Task: estimate the LAK on r2SCAN geometries result for bulk SnO$_{2}$ (P42/mnm) in which V substitutes for 4.17 mol% of the Sn (dopant density 1.1×10²¹ cm⁻³) (periodically doped with neutral impurities, r2SCAN cell parameters from before doping, excluding SOC) (remark: not checked against measurements).
Answer: computed mean energy of the majority-spin impurity band in the gap (above the valence band edge) 0.78 eV, computed bottom of the majority-spin impurity band in the gap (above the valence band edge) 0.78 eV, computed top of the majority-spin impurity band in the gap (above the valence band edge) 0.79 eV, filling of the majority-spin impurity band in the gap 100 %, share on V of the majority-spin impurity band in the gap 82 % and share on V's neighbors of the majority-spin impurity band in the gap 7 %

Task: estimate the harmonic transition-state theory on optB88-vdW//rev-vdW-DF2 result for the reaction CH4* → CH3* + H* on Co/Si-terminated CoSi(100) precovered with 6.8 CH3 per nm² (1.17 nm² cell) (remark: the same calculation in rev-vdW-DF2 missed its lab check on clean surfaces' barriers).
Answer: log10 of the forward rate constant in s⁻¹ (200 °C) -0.5, log10 of the forward rate constant in s⁻¹ (300 °C) 1.3, log10 of the forward rate constant in s⁻¹ (400 °C) 2.7 and log10 of the reaction probability per collision from the gas (300 °C, if the layer doesn't block it) -9.9

Task: estimate the harmonic transition-state theory on rev-vdW-DF2 result for splitting of surface-bound Rh(CH$_{3}$C(O)CHC(CH$_{2}$)O)(CO)$_{2}$ into surface-bound Rh(CO)$_{2}$ and CH$_{3}$C(O)CHC(CH$_{2}$)O on rhodium(111) (remark: this method missed its lab check on barriers; a ligand is bound by another atom than usual; DFT didn't follow the whole path).
Answer: log10 of the backward rate constant in s⁻¹ (300 °C, per site at unit coverages) 8.1

Q: What does r²SCAN give for the recoil ejection of O from the surface of bare wurtzite ZnO(10$\bar{1}$0) (1.34 nm² cell at 0 K, topmost O with 3 O-Zn bonds to the surface, kick at 50° from the outward normal and a random open azimuth) (remark: not checked against measurements)?
A: The frozen-atom removal energy (to take neutral O far away with every atom frozen) is 6.25 eV.